the reaction Pt(cyclo[CH2CH2CHCHCH2CHCHCH])(CH3)2* → Pt(CH3)2* + cyclo[CH2CH2CHCHCH2CHCHCH]* on Si-terminated PtSi(011) (axes b < a < c) was studied in optB88-vdW//rev-vdW-DF2 (remark: this method puts whole depositions too far uphill; a pose with a barely broken bond is lower; the surface itself rearranges), where its reaction energy (each species adsorbed separately) equals -0.80 eV. a shorted capacitor of polar (Pca21) Hf0.5Zr0.5O2 (111) between Al(111) electrodes (6 cation planes thick, ordered alloy, fcc Al strained to fit the film, abrupt single-domain model, polarization counted from cubic fluorite) was studied in r²SCAN+rVV10 (remark: the same calculation in HSE06 missed its lab check), where its electron barrier (interface that the polarization points away from) equals 1.00 eV, its electron barrier (interface that the polarization points toward) equals 1.08 eV, its hole barrier (interface that the polarization points away from) equals 3.58 eV and its hole barrier (interface that the polarization points toward) equals 3.51 eV. monolayer GaSe-type AlS on a polar monolayer of CuInP2S6 (√3×√3 on 1×1 cells, rotated by 30°, the polar layer strained to fit, the polar layer's dipole towards GaSe-type AlS, which lies on its side with the Cu) was studied in optB86b-vdW (remark: not checked against measurements), where its valence band maximum relative to the vacuum above equals -5.995 eV and its conduction band minimum relative to the vacuum above equals -4.363 eV. Within ωB97M-V//ωB97X-D3(BJ), the fragmentation of gaseous ZrCl₃(OSiH₃) into ZrCl₃ and SiH₃O⁻ upon electron capture (remark: not checked against measurements) is found to have a thermochemical threshold energy at 0 K of 2.48 eV. Within HSE06 + Boltzmann transport with a constant mean free path, LaAu2Si2 (space group I4/mmm) (r2SCAN structure) (remark: the same calculation in r2SCAN missed its lab check) is found to have an ordinary weak-field Hall coefficient at 295 K (negative if electron-like) (field along a) of 4.17 ×10⁻¹⁰ m³/C, an ordinary weak-field Hall coefficient at 295 K (negative if electron-like) (field along c) of 2.08 ×10⁻¹⁰ m³/C and an ordinary weak-field Hall coefficient at 295 K (negative if electron-like) (averaged over directions) of 3.47 ×10⁻¹⁰ m³/C. Yttrium at a substitutional site (YSi) in c-Si (defect charge -1, Y relaxes away from the ideal site) was studied in HSE06 hybrid DFT (remark: from a small supercell, whose images affect the defect strongly; rough, as an atom is too loosely held to be harmonic), where its stretching force constant between Y and Si (the 3 nearest Si among the neighbors of Y and of its starting site) equals 6.0 eV/Å² and its stretching force constant between Y and Si (the 4th nearest Si among the neighbors of Y and of its starting site) equals 4.7 eV/Å². Within RPBE//r²SCAN+rVV10, the reaction H2 → H* + H* (with one H going to the surface's N) on bare tetragonal W2N(001), of the β-Mo2N type (1.46 nm² cell) (remark: r2SCAN+rVV10 missed its lab check on barriers; its electronic state is in doubt; the adsorbed molecule has a nearly broken bond; the slab has a lower form) is found to have an activation barrier (from the adsorbed state) of 1.29 eV. Within r²SCAN with HSE06 band edges + a polaron self-interaction correction, P on O's site in B-Nb2O5 (space group C2/c) (on the 4e site with 2 Nb neighbours at a mean 1.93 Å) (remark: a charge may not be stable; the host's gap is unsure; this method missed its lab check) is found to have a transition level above valence band (+5/+4) of 3.19 eV and a transition level below conduction band (+5/+4) of 0.87 eV. Within harmonic transition-state theory on rev-vdW-DF2, the surface reaction BH₂OH_ads → BHOH_ads + H_ads on single-crystal Mo(321) (remark: this method missed its lab check on barriers) is found to have a log10 of the forward rate constant in s⁻¹ (200 °C) of 11.9, a log10 of the forward rate constant in s⁻¹ (300 °C) of 12.2, a log10 of the forward rate constant in s⁻¹ (400 °C) of 12.4, a log10 of the backward rate constant in s⁻¹ (300 °C, per site at unit coverages) of 6.6 and a log10 of the reaction probability per collision from the gas (300 °C) of 0.0. Within optB88-vdW//r²SCAN+rVV10, bis(ethylcyclopentadienyl)ruthenium adsorbed on a full inhibitor layer of 3-hexyne (bound by hexyne + H* → C6H11*; 2.7 per nm²), less one molecule per cell, on a-TiO₂ (4.1 OH/nm²) (simulation cell cross-section 1.46 nm²) (remark: not checked against measurements; one patch of a glass that a learned potential made) is found to have a molecular adsorption energy (negative if bound) of -1.38 eV. Within r2SCAN meta-GGA, the Si vacancy on Si-terminated C40 TaSi2(10-10) (top atoms shifted to the lowest form found in the cut's own cell) (remark: not checked against measurements; a lower form of the defect may exist; this form of the face wouldn't be stable in equilibrium) is found to have an effective formation energy (against the bulk, stoichiometric crystal at 300 °C) of 0.27 eV. Within HSE06 ΔSCF on r²SCAN geometries, a Ga atom (neighbours O at 1.82, 1.85 and 1.86 Å; H at 1.60 Å; nearest metal Zn at 3.10 Å; 1.6 Å from the defect) at an O vacancy holding one H (charge +1; as H on metal; the missing O was bonded to 2 Ga and 2 Zn; nearest metals Ga at 1.9 Å, Zn at 2.0 Å, Zn at 2.3 Å, Ga at 2.4 Å and Ga at 3.2 Å) in amorphous gallium-zinc oxide (5:1 Ga:Zn) (remark: not checked against measurements; a learned potential made the glass; without the cell's charged background, about 0.2 eV higher per unit of positive charge) is found to have a core-level Ga 2p binding-energy shift (relative to its element's mean in the defect-free film) of 0.28 eV. the gas-phase dissociative electron attachment e⁻ + WHCl5 → WCl5⁻ + H was studied in PBE0-D3(BJ)//ωB97X-D3(BJ) (remark: not checked against measurements), where its thermochemical threshold energy at 0 K equals -1.99 eV. Within r2SCAN meta-GGA, an oxygen divacancy (VO–VO) in sinoite (Si₂N₂O) (charge +2, atom: Si with 3 N at 1.65 Å, 2.2 Å from the defect) (remark: the vacancy's electrons may be shared out unevenly) is found to have a Bader charge of Si (ground state) of 2.95 e and a change in the Bader charge of Si (from the perfect crystal) of -0.18 e. the decomposition of adsorbed Al(CH₃CH(CH₃)O)(C₂H₅) to adsorbed Al(C₂H₅) and CH₃CH(CH₃)O fragments on the Al-terminated (110) surface of γ-TiAl was studied in r²SCAN+rVV10//rev-vdW-DF2 (remark: this method puts whole depositions too far uphill; the slab's lower magnetic state isn't used), where its reaction energy (each species adsorbed separately) equals 0.22 eV. two H at a single O vacancy site in InGaZnO₄ in the amorphous phase (avg. over sites) was studied in HSE06 + transition-state theory with r²SCAN prefactors (remark: a learned potential made the glass; not checked against measurements), where its log10 of the lowest-barrier hop's rate per second (charge 0, H moves among the metals, at 100 °C) equals 3.0, its log10 of the lowest-barrier hop's rate per second (charge 0, H moves among the metals, at 250 °C) equals 5.9 and its log10 of the lowest-barrier hop's rate per second (charge 0, H moves among the metals, at 400 °C) equals 7.5. Within PBEsol (partly with r²SCAN force constants) + T-matrix and Boltzmann transport, In on C's site in 4H-SiC (space group P63mc) (4H polytype, hexagonal (h) C site, charge +2, 3 unpaired electrons, no free-carrier scattering, 1e20 defects/cm³) (remark: the same calculation in r2SCAN missed its lab check on dopants that give free carriers; the defect's scattering is probably a little low; leaves out scattering by the defect's spin or reorientation; from a small supercell, whose images affect the defect strongly) is found to have a mean phonon-defect scattering rate from the force-constant change alone (2 THz) of 0.41 ns⁻¹, a mean phonon-defect scattering rate from the force-constant change alone (3 THz) of 2.3 ns⁻¹, a mean phonon-defect scattering rate from the force-constant change alone (4 THz) of 12 ns⁻¹, a mean phonon-defect scattering rate from the force-constant change alone (6 THz) of 110 ns⁻¹, a mean phonon-defect scattering rate from the force-constant change alone (8 THz) of 150 ns⁻¹ and a mean phonon-defect scattering rate from the force-constant change alone (12 THz) of 130 ns⁻¹. Within optB88-vdW on rev-vdW-DF2 geometries, an ordered monolayer of the phosphonic acid C8H19O3P (R-PO(OH)2 → RPO3* + H2, R = octyl) on bare Co(0001) (3.17 molecules per nm², 1 per cell) (remark: not checked against measurements) is found to have a reaction energy per molecule (from the uncoated surface and the gas, negative if favourable) of -2.07 eV. Sb on Al's site in wurtzite AlN (space group P63mc) was studied in DD-RSH-CAM, where its distance from the Sb atom to its nearest neighbour, N (charge +2) equals 1.96 Å, its displacement of the Sb atom from the lattice site (charge +2) equals 0.01 Å, its distance from the Sb atom to its nearest neighbour, N (charge 0) equals 2.05 Å, its displacement of the Sb atom from the lattice site (charge 0) equals 0.04 Å, its distance from the Sb atom to its nearest neighbour, N (charge -1) equals 2.09 Å and its displacement of the Sb atom from the lattice site (charge -1) equals 0.25 Å. the bimolecular gas-phase insertion step SiCl₂ + MoO₂I₂ → MoO₂(SiCl₂I)I was studied in PW6B95-D3(BJ)//ωB97X-D3(BJ) (remark: the same calculation in ωB97M-V missed its lab check on activation energies; a lower saddle may exist), where its transition-state enthalpy at 298 K (relative to the separated reactants, singlet path, step 2 of 2) equals -79.7 kJ/mol. Ir(CH₂CHCH₂)(ads) → Ir(CH₂CHCH)(ads) + H(ads) on Si-terminated IrSi(011) (axes b < a < c) was studied in RPBE//rev-vdW-DF2 (remark: this method puts whole depositions too far uphill), where its reaction energy (each species adsorbed separately) equals 0.86 eV. the zirconium antimonide Zr₂Sb (space group I4/mmm, No. 139) (cell and coordinates from the r²SCAN meta-GGA) was studied in r²SCAN + Boltzmann transport with a constant mean free path (remark: this method missed its lab check; so anisotropic that a polycrystal's value can lie far from the mean), where its apparent carrier density from the size of the mean Hall coefficient at 295 K equals 2.07 ×10²² cm⁻³ and its Hall mobility at 295 K per nm of mean free path equals 1.76 cm²/(V s). N on O's site in amorphous In-Ga-Zn oxide (In:Ga:Zn = 4:1:1) (at an O site originally bonded to In at 2.12 Å, In at 2.15 Å, In at 2.17 Å, In at 2.20 Å) was studied in HSE06 hybrid DFT (remark: a learned potential made the glass; not checked against measurements, and a related check on crystals missed; one site in one model), where its reaction energy of filling the O vacancy (negative if favourable) (from ½N2, charge 0 when empty and -1 when filled, Fermi level at the conduction band minimum) equals 0.54 eV and its reaction energy of filling the O vacancy (negative if favourable) (from ½N2, charge +2 when empty and -1 when filled, Fermi level at the conduction band minimum) equals 1.84 eV. Within r2SCAN meta-GGA, an In atom (bonded to 6 O at 2.08 to 2.30 Å) in a-InGaZnO (In:Ga:Zn = 2:3:1) (quenched, defect-free, sample ID 1) (remark: such values missed their lab check, which had only other elements; a learned potential made the glass) is found to have a quadrupole coupling C_Q of ¹¹⁵In of -273 MHz and a field-gradient asymmetry η of 0.40. rock salt AlN with Er on 33.3% of the cation sites (stress-free, one quasi-random Al32Er16N48 cell) was studied in HSE06 on r²SCAN+rVV10 geometries (remark: the same calculation in r2SCAN+rVV10 missed its lab check), where its energy relative to the wurtzite phase equals 303.3 meV per formula unit. the gas-phase ion-pair formation e⁻ + Sn(NMe2)4 → Sn(NMe2)3⁺ + NMe2⁻ + e⁻ was studied in r²SCAN-D4//ωB97X-D3(BJ) (remark: not checked against measurements), where its thermochemical threshold energy at 0 K equals 7.99 eV. Within DD-r²SCAN, As on O's site in monoclinic HfO2 (space group P21/c) (on the O site with 3 Hf neighbours at a mean 2.08 Å, net spin 1 μB at charge +2 and 0 μB at charge +1, in a metastable form at charge +1) (remark: it has rearranged away from the named sites; one charge is never the lowest (negative U)) is found to have a mass-weighted displacement ΔQ between the charge states (+2/+1) of 2.26 amu^½ Å and a largest displacement of an atom between the charge states (+2/+1) of 0.17 Å. Within r²SCAN-D4//PBE0-D3(BJ), the gas-phase reaction Fe(CO)4(CNMe) → Fe(CO)4 + CNMe (CNMe: methyl isocyanide) (remark: this method missed its lab check; a ground state's spin is unsure) is found to have a bond dissociation enthalpy at 298 K of 198.4 kJ/mol. Al-doped tetragonal HfO₂ (P42/nmc, 12.5% cation substitution, 3.12% of O sites vacant for charge compensation) with dopants sequentially filling adjacent cation planes perpendicular to the b axis of the polar phase (variable-cell relaxation to zero stress, Hf₂₈Al₄O₆₂ supercell) was studied in GGA-PBEsol (remark: not checked against measurements), where its shortest edge of the pseudocubic cell equals 5.005 Å, its middle edge of the pseudocubic cell equals 5.044 Å and its longest edge of the pseudocubic cell equals 5.103 Å. an isolated system of one neutral osmium atom and one neutral platinum atom (lowest electronic state found, relative to the separated-atom limit) was studied in scalar-relativistic CCSD(T) (remark: not checked against measurements; lacks spin-orbit coupling, which matters here; less sure, as one determinant describes the pair poorly), where its interaction energy (2 Å apart) equals -1.748 eV and its interaction energy (2.2 Å apart) equals -3.101 eV. An interstitial tantalum atom (Taᵢ) in YAG (Y₃Al₅O₁₂) was studied in HSE06 hybrid DFT (remark: a lower state may be missing; an unsure finite-size correction; this method missed its lab check on levels), where its emission width at 300 K (electron capture at charge +5) equals 0.74 eV. gaseous GaC6H16NO in the saturated vapor over solid Ga2(dmae)2(Me)4 (molecular crystal, space group Pna21, hypothetical packing copied from the In analogue) was studied in r²SCAN-D4//rev-vdW-DF2 (remark: the same calculation in rev-vdW-DF2 missed its lab check on differences between like compounds; melting and decomposition are ignored; this method overstates metal-organics' vapor pressures, on average over tenfold), where its mole fraction (at the temperature where the vapor pressure is 1 Torr) equals 0.043.